Simulation summary

SnPtO4 (P2/m, #10), neutral oxygen vacancy (next to 2 Pt and 1 Sn), 24-site supercell, all Δμ = 0 relative to the elemental phases by BLYP (remark: doubtful: it includes the strain energy of another functional's geometry) -> formation energy 2.38 eV
Mg3ScZn8 (P3m1, #156), neutral zinc vacancy (site 3 of 4), 36-site supercell, all Δμ = 0 relative to the elemental phases by DFT (LDA) (remark: doubtful: it includes the strain energy of another functional's geometry) -> formation energy 1.12 eV